Formula, Case, Method, Remark, C_Q(⁷¹Ga) [MHz], Electric field gradient asymmetry parameter
amorphous In-Ga oxide (In:Ga = 1:5), "Ga atom (bonded to 4 O; 3.60 Å from the defect) at interstitial H (charge +1; as a hydroxyl; nearest metals Ga at 2.4 Å, Ga at 2.5 Å, Ga at 2.7 Å, Ga at 2.7 Å and In at 3.5 Å)", r²SCAN, such values missed their lab check; a learned potential made the glass; includes a lasting rearrangement of the glass, 21.9, 0.47
amorphous Ga-Zn mixed oxide with a molar Ga-to-Zn ratio of 5:1, "Ga atom (bonded to 4 O; 3.07 Å from the defect) at interstitial H (charge +1; as a hydroxyl; nearest metals Ga at 2.3 Å, Ga at 2.5 Å, Zn at 2.6 Å, Ga at 2.6 Å and Zn at 3.1 Å)", r²SCAN, such values missed their lab check; a learned potential made the glass, -20.1, 0.23